Simulation summary

When a potassium-on-germanium substitution in cristobalite-like germanium(IV) selenide [I4̄2d] is calculated with DFT-HSE06 (remark: this charge state isn't settled), the distance from the K atom to its nearest neighbour, Se (charge 0) is 2.96 Å, the displacement of the K atom from the lattice site (charge 0) is 2.76 Å, the distance from the K atom to its nearest neighbour, Se (charge -1) is 2.89 Å, the displacement of the K atom from the lattice site (charge -1) is 2.91 Å, the distance from the K atom to its nearest neighbour, Se (charge -3) is 2.98 Å and the displacement of the K atom from the lattice site (charge -3) is 0.10 Å.
When an O atom (bonded to 3 Ga; 3.43 Å from the defect) at an O vacancy with one H 4.1 Å away (charge +1; as H on metal; the missing O was bonded to 3 Ga; the metals nearest to the vacant site are Ga at 2.2 Å, Ga at 2.6 Å, Ga at 2.9 Å, Ga at 3.1 Å and Ga at 3.1 Å) in amorphous ternary oxide containing indium and gallium in a mole ratio of 1 to 5 is calculated with DFT-r2SCAN (remark: not checked against measurements; a learned potential made the glass; without the cell's charged background, about 0.2 eV higher per unit of positive charge; with the core hole its sign may differ), the initial-state O 1s binding-energy shift (relative to its element's mean in the defect-free film) is 0.07 eV and the initial-state O 1s binding-energy shift (relative to the same atom without the defect) is 0.13 eV.
When a Ga atom (bonded to 6 O; 3.90 Å from the defect) at interstitial H (charge -1; as H on metal; nearest metals Ga at 1.5 Å, Ga at 2.6 Å, Ga at 2.6 Å, Ga at 2.7 Å and Ga at 3.4 Å) in amorphous Ga₂O₃ is calculated with HSE06 on r2SCAN geometries (remark: such values missed their lab check; a learned potential made the glass; usually not the lowest form at this charge), the quadrupole coupling C_Q of ⁷¹Ga is 9.4 MHz.
We ran HSE06-D3(BJ)//r2SCAN+rVV10 on the reaction O-H* + Zr(OtBu)4 → O-Zr(OtBu)3* + tBuOH (first ligand exchange) on hydroxylated monoclinic ZrO2(-111), with 4.5 bridging OH per nm² (1.33 nm² cell) (remark: r2SCAN+rVV10 missed its lab check on barriers) and found that its activation barrier (from the adsorbed state) is 0.80 eV, its transition-state energy (relative to the separated reactants) is -2.25 eV and its reverse barrier (from the adsorbed products) is 0.01 eV.
When substitutional Mg on the Si site 0.5 Å below the Si/Ti-terminated C54-TiSi₂(131) surface (indexed with a < b < c) is calculated with RPBE on rescaled rev-vdW-DF2 geometries (remark: the same calculation in rev-vdW-DF2 missed its lab check on pure metals), the substitution energy (Mg taken from solid Mg, Si returned to solid Si) is 0.47 eV and the segregation energy (from the like site 4.6 Å deep, negative if this site is favored) is -1.07 eV.
We ran harmonic transition-state theory on rev-vdW-DF2 on Al(CH₃)I* splitting into AlI* and CH₃* on the (110) facet of D0₂₃-ZrAl₃, Al-terminated (remark: this method missed its lab check on barriers) and found that its log10 of the forward rate constant in s⁻¹ (200 °C) is 8.0, its log10 of the forward rate constant in s⁻¹ (300 °C) is 8.7, its log10 of the forward rate constant in s⁻¹ (400 °C) is 9.3 and its log10 of the backward rate constant in s⁻¹ (300 °C, per site at unit coverages) is 11.8.
When adsorbed Co(CH₂CHCH₂)(CO)₃ on CoSi(100) (mixed Co/Si termination, CH₃ precoverage 5.1 nm⁻²) (simulation cell of 1.56 nm² in the surface plane) is calculated with r2SCAN+rVV10//rev-vdW-DF2 (remark: the same calculation in rev-vdW-DF2 missed its lab check on clean surfaces; the slab's lower magnetic state isn't used), the adsorption energy (negative if bound) is -1.31 eV.
We ran optB88-vdW//rev-vdW-DF2 on the dissociation of adsorbed CH₂CHCH₂ into adsorbed CH₂CHCH and H on Al(CH₃)-precovered Al/Rh-terminated RhAl(110) (4.0 Al(CH₃)/nm²) (simulation cell of 1.01 nm² in the surface plane) (remark: not checked against measurements) and found that its reaction energy (each species adsorbed separately) is 0.59 eV.
When Hf₀.₇₅Zr₀.₂₅O₂:Ba (6.25 cat%) in the monoclinic P21/c phase with compensating V_O on 3.12% of sites (unstressed, disorder represented by a single Hf₂₃Zr₇Ba₂O₆₂ quasirandom cell) is calculated with DFT-HSE06 (remark: not checked against measurements), the shortest edge of the pseudocubic cell is 5.127 Å, the middle edge of the pseudocubic cell is 5.246 Å and the longest edge of the pseudocubic cell is 5.322 Å.
We ran rev-vdW-DF2//r2SCAN+rVV10 on the reaction OH(surface) + 1/2 Cl2(g) → Cl(surface) + 1/2 O2(g) + 1/2 H2(g) on Ge(100)-(2×1) slab, one OH plus one H per dimer, every OH on the same row side, after Cl substitution of 1.6 OH per square nanometre (lateral cell area of 1.28 nm²) (remark: r2SCAN+rVV10 missed its lab check on metals) and found that its mean reaction energy (from zero up to this coverage) is 0.94 eV.
We ran transition-state theory with Eckart tunneling on ωB97M-V//ωB97X-D3(BJ) on the gas-phase oxidative addition Mo(CH2CHCHCH2)2 + H2O → MoH(CH2CHCHCH2)2(OH) (remark: this method missed its lab check on rates; needs a change of spin, so may be far slower; another path, which needs no crossing of spins, may set the rate; may be far slower at low pressure) and found that its log10 of the rate constant in cm³ molecule⁻¹ s⁻¹ (100 °C, singlet path, high-pressure limit) is -23.5, its log10 of the rate constant in cm³ molecule⁻¹ s⁻¹ (200 °C, singlet path, high-pressure limit) is -21.7, its log10 of the rate constant in cm³ molecule⁻¹ s⁻¹ (300 °C, singlet path, high-pressure limit) is -20.4 and its log10 of the rate constant in cm³ molecule⁻¹ s⁻¹ (400 °C, singlet path, high-pressure limit) is -19.5.
We ran rev-vdW-DF2 on an ordered monolayer of the amine C18H39N (R-NH2 → RNH2*, R = octadecyl) on adsorbate-free AlN(101̄0) (surface density 4.32 molecules per nm², 2 in each cell) (remark: protons moved, so the layer isn't quite the equation's product) and found that its number of gauche bonds in the tails is 0 per cell, its mean number of bonds to the surface is 1 per molecule and its mean bond length from the molecule's N to the surface's Al is 1.84 Å.
When a Ga atom (bonded to 6 O; 2.81 Å from the defect) at interstitial H (charge -1; as a hydroxyl; nearest metals Ga at 2.3 Å, Ga at 2.4 Å, Ga at 2.6 Å, Ga at 2.7 Å and Ga at 2.8 Å) in amorphous In-Ga-Zn oxide (In:Ga:Zn = 1:4:1) is calculated with DFT-r2SCAN (remark: such values missed their lab check; a learned potential made the glass; metals trap two of the electrons, and in HSE06 such forms are almost never as stable as charge +1; includes a lasting rearrangement of the glass), the quadrupole coupling C_Q of ⁷¹Ga is 4.6 MHz and the field-gradient asymmetry η is 0.74.
We ran RPBE//rev-vdW-DF2 on the CH₃CHCH₂ adsorbate on a Sc/Si-terminated ScSi(010) slab (bulk axes c < a < b) (remark: the same calculation in rev-vdW-DF2 missed its lab check) and found that its adsorption energy (negative if bound) is -0.03 eV and its formation energy (against CH4(g) and H2(g)) is 3.01 eV.
When a 5-atom Fe cluster on monolayer 1T-HfS2 (lowest flat-lying form) is calculated with r2SCAN+rVV10 (remark: the flat form isn't level), the shortest Fe-Fe distance within the cluster is 2.37 Å, the shortest distance to a surface S atom is 2.13 Å, the net Bader charge on the cluster is 1.90 e, the net Hirshfeld spin moment on the cluster is 13.2 μB and the adhesion energy against the free cluster frozen in this shape (positive if bound) is 8.48 eV.
When In on Hf's site next to S on O's site in monoclinic HfO2 [P21/c] (in its lowest form at each charge) is calculated with DFT-r2SCAN (remark: not checked against measurements), the lowest principal value of the elastic dipole (positive if it expands the crystal) (charge -1, Fermi level at the valence band top) is 2.9 eV, the middle principal value of the elastic dipole (positive if it expands the crystal) (charge -1, Fermi level at the valence band top) is 18.8 eV and the highest principal value of the elastic dipole (positive if it expands the crystal) (charge -1, Fermi level at the valence band top) is 23.4 eV.
When C_O-F complex near the a-HfO₂/a-InGaZnO₄ interface (at a depth of 6.1 Å in amorphous InGaZnO₄ from interface 1) is calculated with DFT-HSE06 (remark: one site in one model; includes a wider rearrangement of the stack; an unsure charge correction; not checked against measurements), the binding energy (positive if bound) relative to interstitial F 5.0 Å into the amorphous InGaZnO4 (Fermi level at the VBM of amorphous InGaZnO4) is 0.98 eV, the binding energy (positive if bound) relative to interstitial F 5.0 Å into the amorphous InGaZnO4 (Fermi level at mid-gap of amorphous InGaZnO4) is 0.98 eV and the binding energy (positive if bound) relative to interstitial F 5.0 Å into the amorphous InGaZnO4 (Fermi level at the CBM of amorphous InGaZnO4) is 0.98 eV.
When (Ti_Mg)_2(Li_Mg)_4 in rock-salt MgO, 16-f.u. cell (energetically most favorable arrangement found, stress-free cell (C2/m)) is calculated with r2SCAN+rVV10 (remark: not checked against measurements), the effective coordination number of Mg is 5.9, the largest displacement of Mg from its ideal site is 0.07 Å, the mean bond length of Li is 2.122 Å, the shortest bond of Li is 2.020 Å, the effective coordination number of Li is 5.7 and the largest displacement of Li from its ideal site is 0.13 Å.
When an added Sn atom in a-SiOCN (11% H) (EF = Eg/2 above the VBM) is calculated with DFT-r2SCAN (remark: not checked against measurements; the glass is a bond-switching model; no lower charge was tried), the most stable charge state is 0.00 e.
When the surface reaction SiI₂N(C(CH₃)(NCH₃))(CH₃)(ads) → Me-amd(ads) + SiI₂(ads) on CoSi₂(110) (Co/Si termination) (Me-amd: N,N'-dimethylacetamidinate) is calculated with optB88-vdW//rev-vdW-DF2 (remark: the same calculation in rev-vdW-DF2 missed its lab check), the activation barrier from the adsorbed reactant is 0.50 eV.
When the etch step (*N)2SiF2 + CHF3(g) → (*N)SiF3 + *N(CHF2) (CHF3 breaking the Si-N back bond; once the site has reacted with 1 HF; the site also has a dative bond to *NH2) on (0001) surface of β-Si₃N₄ terminated by F (6.0 nm⁻²) and NH (6.0 nm⁻²) (periodic slab with a lateral area of 1.50 nm²) is calculated with HSE06-D3(BJ)//r2SCAN+rVV10 (remark: one edge is a state of the slab's back), the calculated gap of the thin slab with its surface states (before the step) is 5.00 eV, the highest occupied level of the slab (before the step, relative to vacuum) is -7.13 eV, the lowest unoccupied level of the slab (before the step, relative to vacuum) is -2.13 eV, the calculated gap of the thin slab with its surface states (at the transition state) is 2.11 eV and the calculated gap of the thin slab with its surface states (with the products adsorbed) is 4.94 eV.
We ran DFT-r2SCAN on H at an interstitial site in amorphous In-Ga-Zn oxide (In:Ga:Zn = 4:1:1 at. ratio) (sample #7, 174 atoms) (remark: a learned potential made the glass; the activation energy is too high, to judge by measurements; corrected for the glass's own relaxation) and found that its long-range migration barrier from the deepest site (charge +1) is 0.95 eV.
When an O atom (bonded to 1 Ga and 3 Zn; 3.09 Å from the defect) (the lower in coupling of 2 such) at an O vacancy (charge 0; the missing O was bonded to 1 Ga and 3 Zn; nearest metals Zn at 1.4 Å, Ga at 1.6 Å, Zn at 2.4 Å, Zn at 2.6 Å and Zn at 3.3 Å) in amorphous In-Ga-Zn oxide (In:Ga:Zn = 1:3:6) is calculated with LAK on r2SCAN geometries (remark: such values missed their lab check; a learned potential made the glass; includes a lasting rearrangement of the glass), the quadrupole coupling C_Q of ¹⁷O is -1.86 MHz.
When a single F adatom on the Ag(100) surface is calculated with RPBE (remark: the same calculation in r2SCAN+rVV10 missed its lab check on barriers), the hopping diffusion barrier in the easiest direction is 0.070 eV.